Simulation summary

Hf$_2$MoFe$_3$ (space group R$\bar{3}$m, #166), neutral molybdenum vacancy defect, periodic cell with 24 atoms
functional: PBEsol+DMFT
remark: not the ground state
largest lasting moment of a d shell in the paramagnet: 1.106 μB
largest instantaneous moment of a d shell: 2.103 μB

Cu3Au-type MnNi$_3$, zinc replacing manganese, substituted fraction x = 1/8
functional: PBEsol+DMFT
largest lasting moment of a d shell in the paramagnet: 3.431 μB
largest instantaneous moment of a d shell: 3.617 μB

MnCu2Al Heusler alloy (space group Fm-3m)
functional: PBEsol+DMFT
largest lasting moment of a d shell in the paramagnet: 3.250 μB
largest instantaneous moment of a d shell: 3.440 μB

MgScHfFe (space group P4mm), (110) surface, 4.3 Å film
functional: PBEsol+DMFT
largest lasting moment of a d shell in the paramagnet: 0.214 μB
largest instantaneous moment of a d shell: 1.740 μB
mass enhancement of the quasiparticles: 1.123

V2FeNi3Zn6 (space group I4mm)
functional: PBEsol+DMFT
largest lasting moment of a d shell in the paramagnet: 2.075 μB
largest instantaneous moment of a d shell: 2.374 μB

YFe4Si2 (space group P42/mnm)
functional: PBEsol+DMFT
largest lasting moment of a d shell in the paramagnet: 0.689 μB
largest instantaneous moment of a d shell: 1.886 μB
mass enhancement of the quasiparticles: 1.926

MgIr$_4$NiGa$_2$ (space group P4/mmm, #123), neutral iridium-on-nickel antisite, periodic cell with 32 atoms
functional: PBEsol+DMFT
largest lasting moment of a d shell in the paramagnet: 0.447 μB
largest instantaneous moment of a d shell: 1.081 μB

Cr$_2$Pd$_2$C (space group R$\bar{3}$m, #166)
functional: PBEsol+DMFT
largest lasting moment of a d shell in the paramagnet: 0.494 μB
largest instantaneous moment of a d shell: 2.002 μB
mass enhancement of the quasiparticles: 1.382

spinel GeCu$_2$O$_4$ (space group I4$_1$/amd, #141)
functional: PBEsol+DMFT
largest lasting moment of a d shell in the paramagnet: 0.857 μB
largest instantaneous moment of a d shell: 0.939 μB

FePb$_2$C$_6$N$_6$ (space group P$\bar{3}$, #147), 2D form, layer count 1
functional: PBEsol+DMFT
largest lasting moment of a d shell in the paramagnet: 0.008 μB
largest instantaneous moment of a d shell: 1.433 μB

Ti$_2$Ir$_2$Co$_2$GaAl (space group P$\bar{4}$m2, #115)
functional: PBEsol+DMFT
largest lasting moment of a d shell in the paramagnet: 0.725 μB
largest instantaneous moment of a d shell: 1.544 μB

La$_2$Fe$_2$P$_2$N (space group C2/m, #12)
functional: PBEsol+DMFT
largest lasting moment of a d shell in the paramagnet: 0.482 μB
largest instantaneous moment of a d shell: 1.849 μB
mass enhancement of the quasiparticles: 1.416

silver aluminium telluride (AgAlTe$_2$) (space group I$\bar{4}$2d, #122), titanium replacing aluminum, substituted fraction x = 1/8
functional: PBEsol+DMFT
largest lasting moment of a d shell in the paramagnet: 1.105 μB
largest instantaneous moment of a d shell: 1.655 μB

Ti4InSnC2 (space group P-6m2), neutral Sn vacancy, 32-atom cell
functional: PBEsol+DMFT
largest lasting moment of a d shell in the paramagnet: 0.128 μB
largest instantaneous moment of a d shell: 1.574 μB

Rb4K2Fe2O5 (space group Cm)
functional: PBEsol+DMFT
largest lasting moment of a d shell in the paramagnet: 3.790 μB
largest instantaneous moment of a d shell: 3.848 μB

Ta2Nb4VN7 (space group P-6m2), S substituting for N (site 4 of 4), 14.3% S
functional: PBEsol+DMFT
largest lasting moment of a d shell in the paramagnet: 0.317 μB
largest instantaneous moment of a d shell: 1.833 μB

ReO3-type titanium(III) fluoride, chlorine replacing fluorine, substituted fraction x = 1/24
functional: PBEsol+DMFT
largest lasting moment of a d shell in the paramagnet: 0.976 μB
largest instantaneous moment of a d shell: 1.239 μB

CaRhCoP2 (space group I-4m2), neutral Rh-on-Co antisite, 25-atom cell
functional: PBEsol+DMFT
largest lasting moment of a d shell in the paramagnet: 0.442 μB
largest instantaneous moment of a d shell: 1.421 μB

double perovskite Ca₂MnO₆W
functional: PBEsol+DMFT
remark: not the ground state
largest lasting moment of a d shell in the paramagnet: 4.776 μB
largest instantaneous moment of a d shell: 4.800 μB

D022 NbAl3 (space group I4/mmm)
functional: PBEsol+DMFT
largest lasting moment of a d shell in the paramagnet: 0.000 μB
largest instantaneous moment of a d shell: 1.699 μB

chalcopyrite copper gallium selenide, ruthenium replacing gallium, substituted fraction x = 1/8
functional: PBEsol+DMFT
largest lasting moment of a d shell in the paramagnet: 0.669 μB
largest instantaneous moment of a d shell: 1.596 μB

SrNi$_2$Si (space group Pmmn, #59)
functional: PBEsol+DMFT
largest lasting moment of a d shell in the paramagnet: 0.031 μB
largest instantaneous moment of a d shell: 0.935 μB
mass enhancement of the quasiparticles: 1.181

α-zinc orthovanadate, tellurium replacing zinc (site 1 of 2), substituted fraction x = 1/6
functional: PBEsol+DMFT
largest lasting moment of a d shell in the paramagnet: 0.951 μB
largest instantaneous moment of a d shell: 1.594 μB

Mn3Fe4 (space group R3)
functional: PBEsol+DMFT
largest lasting moment of a d shell in the paramagnet: 1.718 μB
largest instantaneous moment of a d shell: 2.579 μB

La$_2$PdPtGe$_2$N$_2$ (space group P$\bar{4}$m2, #115)
functional: PBEsol+DMFT
largest lasting moment of a d shell in the paramagnet: 0.028 μB
largest instantaneous moment of a d shell: 0.754 μB
mass enhancement of the quasiparticles: 1.007

Fe$_4$CoNi$_3$B$_4$ (space group Amm2, #38)
functional: PBEsol+DMFT
largest lasting moment of a d shell in the paramagnet: 1.095 μB
largest instantaneous moment of a d shell: 1.999 μB
mass enhancement of the quasiparticles: 2.267

L12 MnPt3 (space group Pm-3m), Sn substituting for Pt, 1 in 24
functional: PBEsol+DMFT
largest lasting moment of a d shell in the paramagnet: 3.970 μB
largest instantaneous moment of a d shell: 4.074 μB

Cu3Au-type CrPt$_3$, rhenium replacing chromium, substituted fraction x = 1/8
functional: PBEsol+DMFT
largest lasting moment of a d shell in the paramagnet: 3.712 μB
largest instantaneous moment of a d shell: 3.913 μB

V$_6$IrGa (space group Pm$\bar{3}$, #200)
functional: PBEsol+DMFT
largest lasting moment of a d shell in the paramagnet: 0.227 μB
largest instantaneous moment of a d shell: 1.879 μB

FeB (space group Cmcm), Au substituting for Fe, 1 in 12
functional: PBEsol+DMFT
largest lasting moment of a d shell in the paramagnet: 1.321 μB
largest instantaneous moment of a d shell: 2.051 μB

FeNbGe$_2$ (space group P4/nmm, #129)
functional: PBEsol+DMFT
largest lasting moment of a d shell in the paramagnet: 1.727 μB
largest instantaneous moment of a d shell: 2.280 μB

Fe$_3$Sn$_2$Ge (space group P6/mmm, #191)
functional: PBEsol+DMFT
remark: not the ground state
largest lasting moment of a d shell in the paramagnet: 1.540 μB
largest instantaneous moment of a d shell: 2.189 μB